First-principles data

Rb2CoH5 (Cmcm, No. 63) by r2SCAN meta-GGA => density ρ 3.03 g/cc, cohesive energy of the solid 2.44 eV atom⁻¹
KSn(SO4)F (P-1, No. 2) by r²SCAN+rVV10 => density ρ 3.58 g/cc, formation energy with respect to competing phases 74 meV/atom, cohesive energy of the solid 4.42 eV atom⁻¹
GdCo12B6 (R-3m) by r2SCAN meta-GGA => density ρ 8.30 g/cc, formation energy with respect to competing phases 13 meV/atom, cohesive energy of the solid 5.40 eV atom⁻¹, electronic DOS g(EF) 0.57 per eV per atom
Ag2HgSI2 (Cmc21, No. 36) by r²SCAN+rVV10 => density ρ 6.34 g/cc, formation energy with respect to competing phases 5 meV/atom, cohesive energy of the solid 2.44 eV atom⁻¹; vs observed: Ag2HgSI2 (orthorhombic): density 6.35 g/cm³ (X-ray density)
Sr3As10P4 (P21/c, No. 14) by r²SCAN+rVV10 => density ρ 4.38 g/cc, formation energy with respect to competing phases 34 meV/atom, cohesive energy of the solid 3.49 eV atom⁻¹
Ag3BiO3 (I41, No. 80) by r2SCAN meta-GGA => density ρ 8.62 g/cc, formation energy with respect to competing phases 3 meV/atom, cohesive energy of the solid 3.34 eV atom⁻¹
NiInO3 (R3, No. 146) by r²SCAN+U => density ρ 6.92 g/cc, formation energy with respect to competing phases 72 meV/atom
TeIBr (P21/m, No. 11) by r²SCAN+D4 => density ρ 5.22 g/cc, formation energy with respect to competing phases 58 meV/atom
CaPbSe2 (R-3m) by rev-vdW-DF2 => density ρ 6.08 g/cc, formation energy with respect to competing phases 25 meV/atom
Sr2Pd2In (C2/c, No. 15) by r²SCAN+rVV10 => density ρ 6.62 g/cc, formation energy with respect to competing phases -38 meV/atom, cohesive energy of the solid 3.78 eV atom⁻¹, electronic DOS g(EF) 0.30 per eV per atom
cubic potassium bismuthide (Fm-3m, No. 225) by r2SCAN meta-GGA => density ρ 3.39 g/cc, formation energy with respect to competing phases 14 meV/atom; vs observed: K3Bi (P63/mmc): density 2.98 g/cm³
Ba(OH)I (P213) by r2SCAN meta-GGA => density ρ 4.76 g/cc, formation energy with respect to competing phases -68 meV/atom, cohesive energy of the solid 4.19 eV atom⁻¹